| formula | space group | method | result | measured |
|---|---|---|---|---|
| cubic perovskite SrRuO3 | - | DFT (r2SCAN) | density of states within about 0.2 eV of the Fermi level 0.232 states/eV per atom; spin polarisation near the Fermi level -65.55 %; largest spin moment on one atom 1.165 μB | SrRuO3 (perovskite, Pnma): ordered moment = 1.4 μB (for Ru, neutron diffraction) |
| MoNiSi | F-43m | DFT (PBE) | density of states within about 0.2 eV of the Fermi level 0.911 states/eV per atom; mean Fermi velocity 1.975 10⁵ m/s; spin polarisation near the Fermi level 25.25 %; largest spin moment on one atom 1.114 μB | - |